PdPt$_3$S$_4$Se$_4$ (P-1, triclinic) / TPSS (remark: doubtful: it includes the strain energy of another functional's geometry) / excess enthalpy over a mechanical mixture of P21/c PdSeS and P21/c PtSeS -1.830 meV per atom
PdPtS$_2$Se$_2$ (P-1, triclinic) / HSE06 (remark: doubtful: it includes the strain energy of another functional's geometry) / excess enthalpy over a mechanical mixture of P21/c PdSeS and P21/c PtSeS -3.580 meV per atom